crystal	space group	case	method	remark	result	measured
InAl₂NAs₂	-	film with its surfaces parallel to the (112̄0) planes, about 8 Å thick (on the ordered crystal's own axes), with P for the outermost As	TASK	-	computed smallest direct gap 1.823 eV	-
SbAsO₃	P2₁/c, no. 14	freestanding sheet, 1 layer	HSE06+D3	-	computed smallest direct gap 5.378 eV	-
Hf₄ZrSe₈Te₂	Cm, no. 8	-	r²SCAN+D3(BJ)-ATM	doubtful: the gap is so narrow that the bands may be crossed or inverted	computed smallest direct gap 0.235 eV	-
Ba₂CaF₆	Immm, no. 71	(010) slab, 11.9 Å film	r2SCAN	-	computed smallest direct gap 4.189 eV	-
Ba₂GeNAs	P2₁/m, no. 11	-	GW (G0W0@r²SCAN)	-	computed smallest direct gap 0.793 eV	-
Cs2MgCl4	I4/mmm	(100) surface, 12.6 Å film	HSE06	-	computed smallest direct gap 5.610 eV	-
Mg5CdS6	-	(010) film, about 11 Å thick ({110} on the underlying cubic axes)	r2SCAN	-	computed smallest direct gap 2.057 eV	-
Ga₅As₄Sb	I4̄, no. 82	-	LDA	doubtful: the gap is so narrow that the bands may be crossed or inverted	computed smallest direct gap 0.116 eV	-
lead cyanamide (PbCN₂)	Pnma, no. 62	-	HSE12s	-	computed smallest direct gap 2.875 eV	-
Ag₂CdSiTe₄	I4̄2m, no. 121	(100) slab, 6.3 Å film	r2SCAN	-	computed smallest direct gap 1.788 eV	-
CsSrBiBr₆	P312, no. 149	(112̄0) slab, 3.8 Å film	HISS	-	computed smallest direct gap 3.826 eV	-
CsClF₆	R3̄, no. 148	(112̄0) slab, 7.9 Å film	HSE06	-	computed smallest direct gap 4.936 eV	-
Cd₃ZnTe₄	Pmc2₁, no. 26	(110) slab, 8.6 Å film	SOGGA	-	computed smallest direct gap 1.479 eV	-
Mg₂PbS₃	P3̄m1, no. 164	-	HSE06	-	computed smallest direct gap 2.583 eV; directional harmonic mean hole mass ⟨1/m_h*⟩⁻¹ 0.401 m_0	-
ZrTiI₄	Cm, no. 8	freestanding sheet, 1 layer	HSE06+D3	-	computed smallest direct gap 0.564 eV	-
MgCdSSe	Pmn2₁, no. 31	(100) slab, 4.2 Å film	r2SCAN	-	computed smallest direct gap 3.278 eV	-
Cd3Hg2S4Te	Imm2	-	HSE06	-	computed smallest direct gap 0.714 eV	-
Hg₅Se₃Te₂	Imm2, no. 44	(100) slab, 8.9 Å film	HSEsol	doubtful: the cells may differ in a second way, such as a distortion that only some of them made, so their differences needn't come from the stated change	computed smallest direct gap 1.255 eV	-
YHBrI	P-3m1	-	HSE06+D3	-	computed smallest direct gap 4.282 eV	-
Ge₂PtSe₂Te₂	C2/m, no. 12	freestanding sheet, 1 layer	r²SCAN+rVV10	-	computed smallest direct gap 1.265 eV	-
Pb₄S₃Se	Pmmn, no. 59	(010) slab, 9.0 Å film	HSE06	-	computed smallest direct gap 1.511 eV	-
SrPtTeO₆	P312, no. 149	(112̄0) slab, 7.9 Å film	r2SCAN	-	computed smallest direct gap 0.747 eV	-
mercury sulfide (HgS)	P4₂/mnm, no. 136	(110) slab, 12.7 Å film	HSE06	-	computed smallest direct gap 1.290 eV	bulk HgS (α (cinnabar, hexagonal), P3121): band gap 2.0 eV
Ba₂Zn₂PAsO	Cm, no. 8	(010) slab, 6.1 Å film	HSE06	-	computed smallest direct gap 1.489 eV	-